## tetragonal WO3 (space group P4/ncc)
HSE06 results
computed band gap: 2.38 eV
observed: WO3 (P21/c): band gap 2.7 eV (indirect)

## monoclinic UCa3Si2O10 (space group C2/m)
HSE06 results
mean atomic volume: 13.0 A^3/atom

## rhombohedral titanium tantalum gold carbide Ti6Ta3Au4C6 (space group R-3m)
r2SCAN results
formation energy from the elements: -0.79 eV atom⁻¹

## ThAg35 (space group P-6m2)
r2SCAN results
formation energy from the elements: 0.03 eV atom⁻¹